With MS0, we obtain for the (10-10) surface of Pb6Se5Te (P-3m1) (3.8 Å slab) a calculated band gap of 0.80 eV.
With hybrid DFT (HSE06), we obtain for Sc3MoN4 (P2/c) a calculated band gap of 0.00 eV.
With DFT (r2SCAN), we obtain for the (010) surface of Hf2CoSn (P21/m) (3.6 Å film) a calculated band gap of 0.00 eV.
With SCAN, we obtain for BiSbSTe2 (Cm) a calculated band gap of 0.57 eV.
Calculations on the (110) surface of LaYInGa (P4mm) (13.0 Å slab) with hybrid DFT (HSE06) yield a calculated band gap of 0.00 eV.
Calculations on Ag2AlGaS2Te2 (C2) with mBJ yield a calculated band gap of 1.76 eV.
Calculations on the (010) surface of Mg4La2PtCu (Amm2) (4.3 Å film) with DFT (PBEsol) yield a calculated band gap of 0.00 eV.
Calculations on the (100) surface of avogadrite (potassium tetrafluoroborate) (8.6 Å slab) with r²SCAN+rVV10 yield a calculated band gap of 8.26 eV.
Calculations on the (10-10) surface of NaTl2CrCl6 (P-3m1) (6.0 Å slab) with hybrid DFT (HSE06) yield a calculated band gap of 3.89 eV.
Calculations on BaCaZnN2 (I4mm) with hybrid DFT (HSE06) yield a calculated band gap of 1.55 eV.
Calculations on the (100) surface of BaIr2BAs (I4mm) (7.9 Å slab) with DFT (r2SCAN) yield a calculated band gap of 0.00 eV.
With PBEsol+DMFT, we obtain for the (11-20) surface of YFeGe2 (R-3m) (6.0 Å slab) (remark: not the ground state) a calculated band gap of 0.00 eV.